Simulation summary

compound & system & functional & remark & energy of adsorption (negative = exothermic) [eV] & adsorption energy difference from the bare surface (positive if weaker) [eV] \\
\hline
Si2H6 on Cl-precovered (5.7 nm⁻²) Ni-terminated δ-Ni2Si(100), b<a<c & 1.05 nm² surface supercell & optB88-vdW//rev-vdW-DF2 & the same calculation in rev-vdW-DF2 missed its lab check on clean surfaces; the layer rearranges into a higher form than its reference, and a lower one may exist; it may split as it lands & -1.46 & 1.25 \\